Computed values

## WMoS4, free-standing 2D crystal
HSE06 hybrid DFT results
electron affinity χ: 3.8 eV

## Hg4S3Te in Cm
DFT (PBE) results
K0: 42 GPa

## MgZn2O3 in Imm2, uniaxial strain ε = +2.4% along [001]
SevenNet-0 (machine-learned potential) results
mean atomic volume: 12 Å3/atom

## half-Heusler CePdBi
DFT (PBE) results
mean atomic volume: 27 Å3/atom